Computed values

Formula, Space group, Case, Theory, Remark, Result
gaseous MoCl5(py)⁺, -, "singlet, cation of: pentachloro(pyridine)molybdenum", ωB97X-D3(BJ), -, θ_max(Cl–Mo–N) 180 deg
the (0001) surface of hexagonal (P-3m1) La2O3, -, "with water at a chemical potential of -1.5 eV from a free molecule's energy at 0 K, lowest termination found", r²SCAN+rVV10, not checked against measurements, excess surface energy 0.97 J/m²; water coverage 0 H2O per nm²
alpha-Al2O3, -, "Si-for-Al substitution, net magnetization 1 μB (q = 0), 0 μB (q = -1), metastable geometry for q = -1", HSE06, one charge is never the lowest (negative U); such energies were too low in their lab check, "vertical optical ionization energy, electron to the conduction band, initial charge state -1 3.08 eV; E_em for hole capture at q = -1 (vertical, if radiative) 5.04 eV"
slab of Pca2_1 Hf0.5Zr0.5O2(111) in contact on both sides with the (111) surface of short-circuited rhodium electrodes, -, "film 10 cation planes thick, ordered alloying, fcc Rh at the film's in-plane lattice constant, sharp monodomain, cubic fluorite reference for P, at the film–Rh interface P points away from", r²SCAN+rVV10, not checked against measurements, distance along the interface normal from the film's last cations to the 1st electrode layer 2.88 angstrom; intralayer buckling of the electrode's 1st layer 0.12 angstrom; Q_Bader/A of the electrode's nearer half 0.92 e/nm²; average net Bader charge of the outermost O in the film -1.23 e; signed distance from the film's outermost cation plane to its outermost oxygen atom (outward positive) 0.99 angstrom
beta-Ga2O3, C2/m, "K on Ga's site, on the Ga site with 6 O neighbours at a mean 2.00 Å, net spin 1 μB at charge -1 and 0 μB at charge -2", DD-r²SCAN, "one charge is never the lowest (negative U); the host also self-traps holes; such barriers missed their lab check, and real ones can be far lower", Marcus barrier for hole capture in charge state -2 0.22 eV
amorphous indium-gallium oxide (2:1 In:Ga), -, "O atom (bonded to 3 Ga; 2.49 Å from the defect) at an O vacancy (charge 0; the missing O was bonded to 2 In and 1 Ga; nearest metals Ga at 1.7 Å, In at 1.9 Å, In at 2.4 Å, In at 3.0 Å and Ga at 3.1 Å)", HSE06 on r²SCAN geometries, such values missed their lab check; a learned potential made the glass, NQCC C_Q for ¹⁷O 5.88 MHz
"bare WC(0001), ending in W", -, "ordered monolayer of the phosphonic acid C18H39O3P (R-PO(OH)2 → RPO3H* + ½ H2, R = octadecyl)", r²SCAN+rVV10 on rev-vdW-DF2 geometries, "not checked against measurements; a small difference, which magnifies errors", "incremental reaction energy per added molecule (3.42 → 3.90 nm⁻², negative if exothermic) -5.2 eV; incremental reaction energy per added molecule (3.90 → 4.55 nm⁻², negative if exothermic) -6.1 eV"
alpha-GaN, -, "complex of a P-for-N substitution and a Ga interstitial, charge +1, C1 symmetry, local vibrational mode: the 2nd highest of 4 found about its light atoms, in a phonon gap", r²SCAN, -, fraction of the mode's kinetic energy localized on the defect's P atom 0.74; fraction of the mode's kinetic energy on a Ga atom 2.28 Å from the defect's P atom 0.10; fraction of the mode's kinetic energy on a Ga atom 2.25 Å from the defect's P atom 0.09; vibration angle of the defect's P atom with respect to the c-axis 23 deg
MoO2Cl2 on the bare (110) surface of rutile GeO2, -, "intact molecule, surface coverage 0.93 nm^-2", r²SCAN+rVV10, not checked against measurements; depends on the slab's thickness, adsorbate binding energy E_b (more negative = stronger binding) -1.66 eV
fluorinated (001) surface of monoclinic HfO2 with a bridging F coverage of 7.6 nm⁻², -, "surface Hf atom (bonded to 4 O, 2 F and H; 1.1 Å below the adsorbate-free surface's top heavy atom) beside intact adsorbed GeH4, adsorbed at a surface density of 0.95 × 10¹⁴ per cm²", HSE06 ΔSCF on r²SCAN+rVV10 geometries, "its lab check passed, but had no case like this; one of several forms of this termination; the surface is metastable, as it has a lower form; less sure for a transition metal in a compound", XPS chemical shift of Hf 4f7/2 from the substrate component 0.12 eV
"one added water molecule, intact or split into two hydroxyls, in amorphous In-Ga oxide (In:Ga = 3:1)", -, -, DD-PBE0, "a learned potential made the glass; not checked against measurements, and a related check on crystals missed", standard deviation of the dissociation energy into two hydroxyls over sites next to voids 0.40 eV
CH3CH(CH3)NCHCHNC(CH2)CH3* on Al-terminated NiAl(100), -, -, rev-vdW-DF2, this method missed its lab check, "adsorption energy ΔE_ads (exothermic negative) -5.02 eV; energy of formation from CH4(g), NH3(g) and H2(g) 4.60 eV"
α-cristobalite SiO2(101) with 4.9 single silanols per nm², -, "reaction O-WF5* + BH3 → O-WHF4* + BH2F (ligand swap with a co-reactant; following O-H* + WF6 → O-WF5* + HF; the grafted W is bonded to one O of the surface), 1.63 nm² cell", transition-state theory on r²SCAN+rVV10, not checked against measurements; a higher saddle may lie on the way; a lower path may exist; the products lie above the transition state, common logarithm of the rate constant in s⁻¹ for the adsorbed reactant to cross the barrier at 400 °C 5.9
SiMe4 adsorbed on bare rutile SnO2(110), -, "coverage 0.78 per nm², intact", ωB97M-V//r²SCAN+rVV10, not checked against measurements; depends on the slab's thickness, adsorbate binding energy E_b (more negative = stronger binding) -1.24 eV
HfSiO4, I41/amd, Ni interstitial defect, DD-RSH-CAM, -, "d_min(Ni–O), q = +3 1.79 angstrom; d_min(Ni–O), q = +2 1.91 angstrom; d_min(Ni–O), q = +1 1.91 angstrom; d_min(Ni–O), q = -1 1.97 angstrom; d_min(Ni–O), q = -2 1.95 angstrom; d_min(Ni–O), q = -4 2.07 angstrom"
AlV2C, P63/mmc, "Mn diffusion via vacancies, substitutional on the Al site, paired with V_Al", RPBE on r²SCAN geometries, the same calculation in r2SCAN missed its lab check; diffusion in real samples may be far faster, "E_a for diffusion, equilibrium c_v, vs. bulk Al 3.59 eV"
HfZrO4, Pc, "Al on Zr's site next to Y on Zr's site, an ordered alloy, in its lowest form at each charge", DD-r²SCAN, the pair may not be bound; its two charges lie on unlike sites or axes; not checked against measurements, (0/2-) level relative to the valence band maximum 1.72 eV; pressure coefficient of the energy separation from the VBM up to the (0/-2) level -5 meV/GPa; pressure coefficient of E_C − ε(0/-2) 18 meV/GPa
aqueous complex formation ([Co(H2O)6]^2+ + C7H5O2^- = [Co(C7H5O2)(H2O)5]^+ + H2O), -, "ligand, in any protonation state: benzoate", r²SCAN-D4/SMD//B3LYP-D4 with 12 explicit outer waters, the same calculation in ωB97M-V/SMD missed its lab check; the method's mean absolute error on like measurements is 2.9 log units, lg K for complex formation at 25 °C 5.3
amorphous In-Ga-Zn-O (In:Ga:Zn = 2:1:2), -, O atom (of those within 4 Å) whose 1s level changes most at an O vacancy (charge 0), LAK on r²SCAN geometries, such values missed their lab check; a learned potential made the glass; some sites may ionize in a larger cell; some sites include a lasting rearrangement of the glass, average absolute ¹⁷O quadrupole coupling constant C_Q for the 3 sites where O is bonded to 1 In and 2 Ga 4.50 MHz
SiF4 adsorbed on Ru/Si-terminated CsCl-type RuSi(110) precovered with 12.3 F per nm², -, 0.97 nm² cell, optB88-vdW//rev-vdW-DF2, the same calculation in rev-vdW-DF2 missed its lab check on clean surfaces; the surface itself rearranges; the layer rearranges into a lower form than its reference; an adsorbed state may be short-lived; the layer has a lower arrangement that the search missed; may include a further rebuilding of the surface, adsorption energy ΔE_ads (exothermic negative) -0.51 eV; adsorption energy penalty vs. the clean surface (positive = weaker binding) -0.23 eV
"NH2/NH-terminated β-Si3N4(0001) (6.0 and 6.0 nm⁻², respectively)", -, "etch step (*N)2(*NH)Si(NH2) + HF(g) + NH3(g) → (*N)(*NH)SiF(NH2) + *NH + NH3(g) (HF breaking the Si-N back bond (to *N), with NH3 as the proton's relay), 1.50 nm² supercell", HSE06-D3(BJ)//r²SCAN+rVV10, r2SCAN+rVV10 missed its lab check on barriers, reverse barrier from an intermediate 0.32 eV
H interstitial in amorphous Sn-Zn-O (Sn:Zn = 1:2), -, realization no. 6 of the 154-atom cell, r²SCAN + transition-state theory, "a learned potential made the glass; the activation energy is too high, to judge by measurements on In-Ga-Zn oxides", "activation energy of the defect diffusion coefficient, charge +1, 100–400 °C 1.07 eV; log10 of the pre-exponential factor of the diffusion coefficient in cm²/s, q = +1, from 100 to 400 °C -1.3"
atomic nitrogen incorporated interstitially just below the Sc-terminated (010) facet of ScSi, -, "a, b, c with c < a < b, 1.7 atoms of N per nm², most favourable site 2.15–4.3 Å beneath the surface", r²SCAN+rVV10 on rescaled rev-vdW-DF2 geometries, "the same calculation in rev-vdW-DF2 missed its lab check on pure metals; run without spin, though it may be magnetic; reference state: run without spin, though it may be magnetic", energy relative to adsorbed N -0.22 eV
amorphous InGaZnO4 surface carrying 6.9 × 10¹⁴ OH/cm², -, "band of the Ga-O stretch of OH bonded to Ga and W (mixed with the antisymmetric W-F stretch of F bonded to W; Ga-F stretch of F bonded to Ga and W; one mode per cell) at the reacting site before the step O-WF5* + H2O → O-WF4(OH)* + HF (earlier: WF6 binds at O-H and loses F as HF), 1.2 nm² surface cell", GGA-PBEsol, "such values missed their lab check in r2SCAN+rVV10; one small patch, and a learned potential made the glass", harm. freq. 566 cm^-1